Simulation summary

Mg2GaSbN4 (Pmn2_1, no. 31), As at an interstitial site by r2SCAN, against HSE06's band edges → position of the defect's donor level below E_CBM 0.93 eV, depth ΔE of the deepest defect level from the closer of Ec and Ev 1.23 eV
Pd5HgP (P4/mmm, no. 123), (1 1 2) surface plane by r²SCAN → vacuum work function 4.84 eV
BiO(CH4N2)(CH4PO3N2)(CH5PO3N2)2(OH)2 (P1, no. 1) by HSE06+D3 → calculated band-gap energy 3.77 eV
Ca2GeO4 (Pbam, no. 55) by HSE → calculated band-gap energy 4.62 eV
Ba2Ag5Sn3 (P4mm, no. 99) by r2SCAN+rVV10 → total magnetic moment per atom 0.00 μB/atom
La3LuCu28O48 (Fm-3) by r2SCAN+U → maximum local moment m_max 0.85 Bohr magnetons, saturation magnetic polarisation Js 0.00 T
NbPd2Te3 (P2_1/m, no. 11) by r²SCAN → calculated band-gap energy 0.00 eV
Cd5OS4 (I-4) by DD-RSH-CAM with spin-orbit coupling → calculated band-gap energy 2.23 eV
Ca2Pt2Al (Fdd2, no. 43) by r²SCAN → ΔEf -1.06 eV/atom
ScNb3C4 (Cmmm, no. 65) by r²SCAN → G 205 GPa, E-modulus 492 GPa
monoclinic Cr3Te4 by a learned potential, on slabs that it relaxed and DFT didn't → area-weighted surface energy of the Wulff shape (MLIP-relaxed slabs, no DFT relaxation) 0.52 J m-2, percentage area of the dominant form in the equilibrium habit, from slabs optimised with a machine-learned interatomic potential and not DFT 34 %, flatness of the Wulff construction from slabs optimized with a machine-learned interatomic potential and not with DFT 1.48, elongation of the equilibrium crystal shape from slabs relaxed with a machine-learned potential rather than DFT 1.25, equilibrium morphology sphericity (slabs optimised by ML potential, not by DFT) 0.85
sulvanite-type Cu3VSe4 by r²SCAN → electronic part of the relative permittivity at the r²SCAN level 7.74
Y8C3O2 (C2/m, no. 12) by r²SCAN → mean atomic volume 19.8 Å³/atom
AgGaSnTe4 (I-4, no. 82) by r2SCAN+rVV10 → mean atomic volume 33.0 Å³/atom
GeSeS (I2_12_12_1, no. 24), (1 0 0) surface plane by band alignment in G0W0 (on r2SCAN's bands) → IP (G0W0) 7.25 eV, depth of the G0W0 quasiparticle conduction band edge below the vacuum level 4.09 eV
Ni3CuO (Pm-3m, no. 221), (3 1 0) surface plane by RPBE → H adsorption energy (RPBE) -0.63 eV, S adsorption energy (RPBE) -2.24 eV, DFT-RPBE ΔΔE_ads(H − S) 1.61 eV
Mg2CdZnSe4 (I-42m, no. 121) by an optimally tuned hybrid (PBE-based) → tuned percentage of short-range HF exchange 38.0 %, WF spread Ω for the orbital used to tune the hybrid 2.76 Å²
Hf2Se (P63/mmc) by r²SCAN → calculated density 11.56 g/cm3, energy above the convex hull of competing phases -22 meV per atom, cohesive energy per atom 6.02 eV/atom, density of states at the Fermi level 0.35 per eV per atom
TiTaC (Pnma) by r²SCAN → G 140 GPa, E-modulus 347 GPa
Sr4SnO6 (R-3c, no. 167), (11-20) surface plane by r²SCAN → surface energy 0.87 J m-2
BaSr3Ti4O12 (I4mm, no. 107), substitutional Pt impurity at the Ti site by the study of a defect (r2SCAN, against HSE06's band edges) → defect formation energy (DFE) with EF at the center of the band gap, under defect-favoring growth conditions 0.31 eV
PrIrBr (P-3m1, no. 164) by r2SCAN+rVV10 → calculated density 8.08 g/cm3, energy above the convex hull of competing phases 7 meV per atom, density of states at the Fermi level 0.32 per eV per atom
Bi3In5O12 (Ia-3d, no. 230) by HSE → calculated band-gap energy 3.64 eV
La3Cu3Bi4 (I-43d, no. 220) by r2SCAN+rVV10 → G 47 GPa, E-modulus 116 GPa
RbTl3O5 (Pnma) by r²SCAN → G 24 GPa, E-modulus 63 GPa
NbZnAl2 (P4/mmm, no. 123) by r²SCAN → total magnetic moment per atom 0.00 μB/atom
CuGaTeS (Cc) by HSE → valence-band Nv*K* at the HSE06 level 0.7, mh* in the lightest direction (HSE06) 0.38 m₀, HSE06 hole effective mass along the heaviest direction 0.89 m₀, minimum same-k energy spacing between the topmost valence band and the next near the valence band maximum in HSE06 0.10 eV, assured Nv*K* for holes (HSE06) 0.7, assured DOS mass md* for holes from HSE06 0.46 m₀
MnTeO3 (Pnma, no. 62), (0 0 1) surface plane by r2SCAN+U → H2O adsorption energy at a metal or metalloid cation site -0.61 eV, NH3 adsorption energy at a metal or metalloid cation site -0.62 eV, H2O adsorption energy minus NH3 adsorption energy on a metal/metalloid cation 0.01 eV
Nd2BC (C2/m, no. 12) by r2SCAN+D4 → calculated density 5.93 g/cm3, energy above the convex hull of competing phases -17 meV per atom, density of states at the Fermi level 0.56 per eV per atom
orthorhombic ZnSiN2 (Pna2_1, no. 33) by HSE → calculated Eg (direct) 5.21 eV
Cs3BP2 (C2/c, no. 15), start: r²SCAN by GW (G0W0 from r2SCAN) → calculated band-gap energy 3.03 eV
AcTiO3 (Pm-3m, no. 221) by r²SCAN → G 78 GPa, E-modulus 205 GPa